{"formula": "ZnCdSe2", "sg": "P-4m2", "xc": "Stillinger-Weber (force field)", "alloy formation enthalpy from the F4̄3m parent compounds ZnSe and CdSe [meV per atom]": 14.24}